DFT results

Compound & Symmetry & Case & measured & Method & Result \\
\hline
SbTeCl9 & P63 & - & - & an independent-particle absorption spectrum (r2SCAN+D4, shifted to HSE06's gap) & ion-clamped dielectric constant within the independent-particle approximation (IPA) 3.75; zero-frequency birefringence at the independent-particle level 0.061; n(0) (IPA) 1.94; V-number 14.3; calculated blueshift of the optical absorption onset from the electronic band gap 0.05 eV \\
ScIn2Cl4F & P4/mmm & - & - & r2SCAN+rVV10 with independent particles and HSE06's gap & ion-clamped dielectric constant within the independent-particle approximation (IPA) 4.20; spread in the absorption edge across light polarizations 0.77 eV; photovoltaic efficiency limit for an absorber thickness of 500 nm 8.3 %; absorption coefficient at 589 nm 0.00 per μm \\
orthorhombic ZnGeN2 & - & - & ZnGeN2 (Pna21): refractive index = 2.46 (film, at 632.8 nm, along c, ellipsometry) & an independent-particle absorption spectrum (r2SCAN+rVV10, shifted to HSE06's gap) & ion-clamped dielectric constant within the independent-particle approximation (IPA) 5.01; zero-frequency birefringence at the independent-particle level 0.020; n(0) (IPA) 2.24; V-number 24.2; spread in the absorption edge across light polarizations 0.09 eV; calculated blueshift of the optical absorption onset from the electronic band gap 0.06 eV \\
CsCdSb & P63/mmc & - & - & r2SCAN+rVV10 with independent particles and HSE06's gap & ion-clamped dielectric constant within the independent-particle approximation (IPA) 10.20; spread in the absorption edge across light polarizations 1.34 eV; photovoltaic efficiency limit for an absorber thickness of 500 nm 24.4 %; absorption coefficient at 589 nm 18.24 per μm \\
Janus SnSeS & P3m1 & - & - & r2SCAN+rVV10 with independent particles and HSE06's gap & ion-clamped dielectric constant within the independent-particle approximation (IPA) 8.12; spread in the absorption edge across light polarizations 0.07 eV; photovoltaic efficiency limit for an absorber thickness of 500 nm 12.5 %; absorption coefficient at 589 nm 0.00 per μm \\
AsPS3 & R3m & - & - & r2SCAN+rVV10 with independent particles and HSE06's gap & ion-clamped dielectric constant within the independent-particle approximation (IPA) 24.42; spread in the absorption edge across light polarizations 0.00 eV; absorption coefficient at 589 nm 52.57 per μm \\
LiCuS & P63/mmc & - & - & r2SCAN+rVV10 with independent particles and HSE06's gap & ion-clamped dielectric constant within the independent-particle approximation (IPA) 6.60; spread in the absorption edge across light polarizations 1.77 eV; photovoltaic efficiency limit for an absorber thickness of 500 nm 18.6 %; absorption coefficient at 589 nm 0.00 per μm \\
Zn2NBr & Pna21 & - & - & r2SCAN with independent particles and HSE06's gap & ion-clamped dielectric constant within the independent-particle approximation (IPA) 4.55; V-number 21.8; spread in the absorption edge across light polarizations 0.69 eV; absorption coefficient at 589 nm 0.00 per μm \\
pyrochlore Y2Ti2O7 & - & - & - & r2SCAN with independent particles and HSE06's gap & ion-clamped dielectric constant within the independent-particle approximation (IPA) 4.75; V-number 24.4; spread in the absorption edge across light polarizations 0.00 eV; absorption coefficient at 589 nm 0.00 per μm \\
WMoSe4 & Pmma & - & - & r2SCAN+D4 with independent particles and r2SCAN+D4's gap & ion-clamped dielectric constant within the independent-particle approximation (IPA) 13.23; spread in the absorption edge across light polarizations 0.84 eV \\
RbHf2AsS3 & Cm & gap: HSE06, wavelength: 589, thickness: 500 & - & r2SCAN+rVV10 with independent particles and HSE06's gap & ion-clamped dielectric constant within the independent-particle approximation (IPA) 8.19 \\
K2PtTe & Cmcm & - & - & r2SCAN+rVV10 with independent particles and r2SCAN+rVV10's gap & ion-clamped dielectric constant within the independent-particle approximation (IPA) 11.21; spread in the absorption edge across light polarizations 1.51 eV \\
Rb2CdZnP2 & Pmm2 & gap: HSE06, wavelength: 589, thickness: 500 & - & r2SCAN with independent particles and HSE06's gap & ion-clamped dielectric constant within the independent-particle approximation (IPA) 7.24 \\
TeI2 & C2/m & - & - & r2SCAN+rVV10 with independent particles and HSE06's gap & ion-clamped dielectric constant within the independent-particle approximation (IPA) 9.55; spread in the absorption edge across light polarizations 0.55 eV; photovoltaic efficiency limit for an absorber thickness of 500 nm 18.1 %; absorption coefficient at 589 nm 1.58 per μm \\
RaTeI & P21/c & - & - & r2SCAN+rVV10 with independent particles and HSE06's gap & ion-clamped dielectric constant within the independent-particle approximation (IPA) 7.14; spread in the absorption edge across light polarizations 1.26 eV; photovoltaic efficiency limit for an absorber thickness of 500 nm 18.7 %; absorption coefficient at 589 nm 35.41 per μm \\
Nowotny–Juza LiMgAs & - & - & - & r2SCAN+rVV10 with independent particles and r2SCAN+rVV10's gap & ion-clamped dielectric constant within the independent-particle approximation (IPA) 7.17; spread in the absorption edge across light polarizations 0.00 eV \\
RbSnF3 & R3m & - & - & an independent-particle absorption spectrum (r2SCAN+rVV10, shifted to HSE06's gap) & ion-clamped dielectric constant within the independent-particle approximation (IPA) 2.75; spread in the absorption edge across light polarizations 0.26 eV; calculated blueshift of the optical absorption onset from the electronic band gap 0.07 eV \\
LiAlSi & F-43m & - & - & an independent-particle absorption spectrum (r2SCAN, shifted to HSE06's gap) & ion-clamped dielectric constant within the independent-particle approximation (IPA) 12.69; zero-frequency birefringence at the independent-particle level 0.000; n(0) (IPA) 3.56; spread in the absorption edge across light polarizations 0.00 eV; calculated blueshift of the optical absorption onset from the electronic band gap 1.81 eV \\
CaAl2C2 & P-3m1 & - & - & an independent-particle absorption spectrum (r2SCAN, shifted to HSE06's gap) & ion-clamped dielectric constant within the independent-particle approximation (IPA) 7.39; zero-frequency birefringence at the independent-particle level 0.159; n(0) (IPA) 2.72; spread in the absorption edge across light polarizations 0.03 eV; calculated blueshift of the optical absorption onset from the electronic band gap 1.18 eV \\
SrSeBr & P21/c & - & - & an independent-particle absorption spectrum (r2SCAN, shifted to HSE06's gap) & ion-clamped dielectric constant within the independent-particle approximation (IPA) 6.53; zero-frequency birefringence at the independent-particle level 0.828; n(0) (IPA) 2.56; calculated blueshift of the optical absorption onset from the electronic band gap 0.49 eV \\
Be10P2Se7 & P42/nmc & - & - & an independent-particle absorption spectrum (r2SCAN+rVV10, shifted to HSE06's gap) & ion-clamped dielectric constant within the independent-particle approximation (IPA) 6.31; zero-frequency birefringence at the independent-particle level 0.024; n(0) (IPA) 2.51; spread in the absorption edge across light polarizations 1.37 eV; calculated blueshift of the optical absorption onset from the electronic band gap 1.27 eV \\
GaS & R-3m & - & GaS (hexagonal, P63/mmc): electronic permittivity = 6.7 (in the basal plane) & r2SCAN+rVV10 with independent particles and HSE06's gap & ion-clamped dielectric constant within the independent-particle approximation (IPA) 6.14; spread in the absorption edge across light polarizations 1.08 eV; photovoltaic efficiency limit for an absorber thickness of 500 nm 6.6 %; absorption coefficient at 589 nm 0.00 per μm \\
sulvanite-type Cu3TaS4 & - & - & - & r2SCAN with independent particles and HSE06's gap & ion-clamped dielectric constant within the independent-particle approximation (IPA) 6.06; V-number 11.7; spread in the absorption edge across light polarizations 0.00 eV; photovoltaic efficiency limit for an absorber thickness of 500 nm 1.2 %; absorption coefficient at 589 nm 0.00 per μm \\
SbB3O6 & C2 & - & - & r2SCAN with independent particles and HSE06's gap & ion-clamped dielectric constant within the independent-particle approximation (IPA) 3.19; V-number 41.1; spread in the absorption edge across light polarizations 0.30 eV; absorption coefficient at 589 nm 0.00 per μm \\